First-principles data

At the optB88-vdW level, CaCu6As2 in P4/mmm (remark: doubtful: it includes the strain energy of another functional's geometry) shows a ΔEf of -0.22 eV/atom. According to r²SCAN, CrN₅VW₃ in No. 160 (at 3 GPa) (remark: not the ground state) has a density of electronic states g(E) within roughly 0.2 eV on either side of the Fermi level of 0.494 states/eV per atom, a spin polarisation near the Fermi level of 34.02 % and a maximum spin magnetic moment on a single atom of 2.786 μ_B.